Simulation summary

compound & symmetry & case & measured & functional & calculated min. direct gap [eV] \\
\hline
ZrO2(1 0 0) surface & P4_2/nmc, #137 & 9.1 Å thick & ZrO2 (tetragonal, P42/nmc): smallest direct gap 5.87 eV (film, nanostructure, 5 nm layers in Al2O3 nanolaminate, Al2O3 absorption subtracted, optical transmission and reflection) & r2SCAN+rVV10 & 3.528 \\